Simulation summary

Pb$_{7}$S$_{5}$SeTe in Imm2 was studied in r²SCAN, where its lattice parameter along the a axis equals 4.293 angstrom, its lattice constant b equals 6.112 angstrom and its cell parameter along the c axis equals 30.27 angstrom.
Within PET-OMat-S (machine-learned potential), arsenic at the silicon position (site 1 of 3) in ZrTi$_{2}$Pt$_{3}$Si$_{3}$ in P3m1 (on 1 of 12 sublattice sites) is found to have a substitutional energy of 0.49 eV.